cubic F₁₂Hg₄Ra (space group Im3̄m, No. 229) / DFT-r2SCAN / calculated band gap with SOC: 0.00 eV
hexagonal Ba₂Ga₅SnSr₃ (space group P6̄m2, No. 187) / DFT-r2SCAN / lightness (L*): 78 / a* value: -5 / CIELAB b*: 5 / C*: 7